First-principles data

vdW-DF-cx predicts that V₄Mo₅ (I4/mmm, #139) has a density of electronic states g(E) within roughly 0.2 eV on either side of the Fermi level of 0.653 states/eV per atom. HISS gives a slab cut parallel to the (112̄0) plane of MgScIr₂Ga₂ (≈9 Å thick, Ga → In substitution at the outermost Ga sites) (remark: doubtful) a density of electronic states g(E) within roughly 0.2 eV on either side of the Fermi level of 0.258 states/eV per atom. vdW-DF3-opt2 gives Ir₃Zn(100) surface (I4/mmm, #139) (d_slab = 9.6 Å) a density of electronic states g(E) within roughly 0.2 eV on either side of the Fermi level of 0.991 states/eV per atom. DFT-LDA gives YRhZn (P6̄2m, #189) a density of electronic states g(E) within roughly 0.2 eV on either side of the Fermi level of 0.529 states/eV per atom. DFT (r2SCAN) gives a slab cut parallel to the (112̄0) plane of PdAgSn₂ (≈10 Å thick, Sn → Sb substitution at the outermost Sn sites) a density of electronic states g(E) within roughly 0.2 eV on either side of the Fermi level of 0.353 states/eV per atom. HISS+SOC predicts that Ta₂MoGe₂Si₄(001) surface (C2, #5) (d_slab = 13.2 Å) has a density of electronic states g(E) within roughly 0.2 eV on either side of the Fermi level of 0.404 states/eV per atom. DFT (r2SCAN) gives δ-Pd₂Al₃(101̄0) surface (d_slab = 7.3 Å) a density of electronic states g(E) within roughly 0.2 eV on either side of the Fermi level of 0.319 states/eV per atom. r2SCAN+SOC gives HfZrCSi(110) surface (P4/mmm, #123) (d_slab = 10.0 Å) a density of electronic states g(E) within roughly 0.2 eV on either side of the Fermi level of 0.158 states/eV per atom. DFT (r2SCAN) predicts that Ta₆VFe (I4/mmm, #139) has a density of electronic states g(E) within roughly 0.2 eV on either side of the Fermi level of 0.957 states/eV per atom. DFT (r2SCAN) gives Zr₃Fe₂Cu(110) surface (P4/mmm, #123) (d_slab = 6.6 Å) a density of electronic states g(E) within roughly 0.2 eV on either side of the Fermi level of 0.808 states/eV per atom. r2SCAN+rVV10 predicts that Co₂PtNi₃Al₆(100) surface (P2/m, #10) (d_slab = 6.1 Å) (remark: doubtful) has a density of electronic states g(E) within roughly 0.2 eV on either side of the Fermi level of 0.414 states/eV per atom and a spin polarisation of the electronic states near the Fermi level of -15.10 %. OFR2 gives Pt₄Si (P4/nmm, #129) (remark: doubtful) a density of electronic states g(E) within roughly 0.2 eV on either side of the Fermi level of 0.574 states/eV per atom. r2SCAN+SOC predicts that Ti₂Ta(101̄1) surface (P6/mmm, #191) (d_slab = 9.1 Å) (remark: doubtful: the cells may differ in a second way, such as a distortion that only some of them made, so their differences needn't come from the stated change) has a density of electronic states g(E) within roughly 0.2 eV on either side of the Fermi level of 1.671 states/eV per atom. DFT-LDA gives the (100) surface of Pt2AuGa2 (P4/mbm) (7.4 Å film) a density of electronic states g(E) within roughly 0.2 eV on either side of the Fermi level of 0.339 states/eV per atom. hybrid DFT (HSE06) gives a slab cut parallel to the (100) plane of BaMnFeP₂ (≈8 Å thick, Mn → V substitution at the outermost Mn sites) a density of electronic states g(E) within roughly 0.2 eV on either side of the Fermi level of 0.302 states/eV per atom, a spin polarisation of the electronic states near the Fermi level of 26.71 % and a maximum site-projected spin moment of 3.358 μB. TASK predicts that Ti3Ir2NiInAl2 (Amm2) has a density of electronic states g(E) within roughly 0.2 eV on either side of the Fermi level of 0.179 states/eV per atom.